Calculated properties

Task: estimate the transition-state theory on CCSD(T)//PBE0-D3(BJ) with Lindemann falloff result for the gas-phase reaction Ni(tmeda)Cl2 → Ni(CH3N(CH2)CH2CH2N(CH3)CH3)Cl + HCl (tmeda: tetramethylethylenediamine) (remark: the same calculation in ωB97M-V missed its lab check on main-group rates; the saddle lies below the separated products; the program warned about an electronic state; a ground state's spin is unsure; a bond opens before this saddle, over an unknown barrier).
Answer: upper-limit log10 k (k in s⁻¹) at 300 °C with 100 Pa of N<sub>2</sub> as bath gas -6.6

Q: What does r2SCAN give for an O atom (bonded to 2 In and 1 Ga; 2.98 Å from the defect) at an O vacancy (charge +2; the missing O was bonded to 1 In, 1 Ga and 1 Zn; nearest metals Zn at 2.4 Å, In at 2.5 Å, Ga at 2.8 Å, Zn at 3.1 Å and Zn at 3.3 Å) in amorphous In-Ga-Zn oxide (In:Ga:Zn = 1:3:2) (remark: not checked against measurements; a learned potential made the glass; without the cell's charged background, about 0.2 eV higher per unit of positive charge; with the core hole its sign may differ)?
A: The O 1s XPS binding energy shift (initial-state approximation) referenced to the mean of all O sites in the defect-free film is -0.54 eV and the initial-state ΔBE(O 1s) vs. the same atom without the defect is -0.06 eV.

Task: estimate the r2SCAN+rVV10 result for the reaction O-SiH3* + H2O → O-SiH2(OH)* + H2 (co-reactant's ligand exchange; following O-H* + SiH3(NiPr2) → O-SiH3* + HNiPr2; the grafted Si is bonded to one O of the surface) on amorphous SiO<sub>2</sub> surface bearing 4.1 OH groups per nm² (1.45 nm² surface cell) (remark: one patch of a glass that a learned potential made).
Answer: d(Si–O) at the TS (bond formed) 1.77 Å, d(H–O) at the TS (bond formed) 1.39 Å, transition-state interatomic distance of the H–H bond made in the reaction 1.02 Å, TS bond length of the shorter of the two O–H bonds that are cleaved 1.06 Å, R(O-H) in the transition-state geometry, longer of the two bonds broken 1.19 Å and TS bond length of the Si–H bond that is cleaved 1.73 Å

Task: estimate the HSE06 at r2SCAN's lattice result for the (O<sub>i</sub>–O<sub>i</sub>) defect complex in beta-Ga<sub>2</sub>O<sub>3</sub> (space group C2/m, #12) (q = -2, point group C<sub>i</sub>).
Answer: length of the defect's O-O bond 1.392 Å